Simulation summary

compound, space group, functional, remark, result
tetragonal SrFeRuGe2, I-4m2, r2SCAN meta-GGA, -, (ρλ)_max (worst transport axis) 31.7 ×10⁻¹⁶ Ω m²; charge-current spin polarization P_j 29 %
Na3Pm2TmSe6, C2/m, HSE06 hybrid DFT, 4f levels left out, calculated band gap 2.6 eV
rhombohedral Mg4Cu2Zn, R-3m, r2SCAN meta-GGA, -, orbital-resolved DOS at E_F for Cu 3d (eV⁻¹ per Cu atom) 0.040; orbital-resolved DOS at E_F for Zn 3d (eV⁻¹ per Zn atom) 0.005
BaHgPuTe3, P21/m, r2SCAN+rVV10, -, "plutonium 5f band centre (filled states only, Fermi level at zero) -1.06 eV; Te 5s orbital occupancy per atom 1.7; tellurium 5s band centre (filled states only, Fermi level at zero) -10.76 eV; Te 5p orbital occupancy per atom 4.7; tellurium 5p band centre (filled states only, Fermi level at zero) -2.29 eV"